DFT results

With r2SCANh, we obtain for calcite-type FeCO3 a local spin moment on Fe of 3.48 Bohr magnetons. Experimentally, FeCO3 (R-3c) has an ordered moment of 5 μB (calcite type, for Fe, neutron diffraction).

Calculations on orthorhombic Ba3Ho2P4S16 in Pbcn with RPBE (remark: 4f levels left out) yield a computed bandgap of 2.52 eV.